crystal, space group, functional, longitudinal acoustic velocity (polycrystalline average) [km s⁻¹], polycrystalline transverse sound velocity [km s⁻¹], θD from the mean sound velocity [K]
ordered Zn₀.₇₅Cd₀.₂₅S₀.₂₅Te₀.₇₅, "Cm, no. 8", HSE, 3.877, 2.065, 226.4
Li2AgPSeS3, Cm, GGA-PBEsol, 4.143, 1.978, 243.7
intermetallic TaNb₆Ag, "Pm-3, no. 200", MACE-MPA-0 (machine-learned potential), 4.750, 2.278, 289.6
strontium lead sulfide SrPb₃S₄, "Pm-3m, no. 221", r²SCAN, 3.906, 2.204, 243.7
calcium gold antimonide Ca₂AuSb, "Fm-3m, no. 225", PET-OMAD-S (machine-learned potential), 3.571, 2.024, 228.6
ordered Ga₀.₅Al₀.₅BP₂, "Cm, no. 8", GGA-PBEsol, 8.278, 4.959, 655.7
Be₄O₇Se, "F-43m, no. 216", PET-OMat-S+D3(BJ) (machine-learned potential), 9.888, 5.862, 944.8
Be2RuH6, Fm-3m, PET-OMAD-S (machine-learned potential), 6.575, 3.385, 626.8
ordered Sr₀.₅Ca₀.₅MoO₄, "I-4, no. 82", r²SCAN, 5.370, 2.907, 402.2
platinum iridium silicide PtIrSi, "F-43m, no. 216", PET-OMAD-S (machine-learned potential), 4.805, 2.371, 323.2
AgLi₂PS₂Se₂, "Fmm2, no. 42", GGA-PBEsol, 3.836, 1.798, 218.8
CHf₂N₂Ti₆Zr, "Cm, no. 8", GGA-PBEsol, 6.039, 3.474, 468.1
ordered Ba₀.₅Sr₀.₅WO₄, "I-4, no. 82", optPBE-vdW, 4.060, 2.159, 283.5
Sr8CoIrAu2, I4/mmm, GGA-PBEsol, 2.778, 1.393, 145.3
Co2Pt2Al, C2/m, GGA-PBEsol, 4.847, 2.357, 335.9
manganese zinc oxide MnZn₃O₄, "P-43m, no. 215", HSE, 5.987, 2.724, 396.2
intermetallic YAu₅, "F-43m, no. 216", SevenNet-0 (machine-learned potential), 3.083, 1.104, 137.4
ordered AlP₀.₂As₀.₂Sb₀.₆, "Imm2, no. 44", GGA-PBEsol, 5.224, 2.905, 325.5
intermetallic Ag₃AuIn₈, "Pm-3m, no. 221", r²SCAN, 3.040, 1.314, 153.2
P₃Sc₄Se, "Pm-3m, no. 221", SevenNet-l3i5 (machine-learned potential), 6.511, 3.372, 419.7
intermetallic MgGa₃, "Pm-3m, no. 221", PET-OMAD-S (machine-learned potential), 3.584, 1.506, 194.5
LaAg2Pt3, Cmmm, GGA-PBEsol, 4.018, 2.034, 254.2
scandium vanadium oxide ScVO₄, "P2/c, no. 13", GGA-PBEsol, 7.481, 3.722, 575.8
intermetallic BaGa₂, "Fd-3m, no. 227", SevenNet-0 (machine-learned potential), 2.820, 1.282, 144.7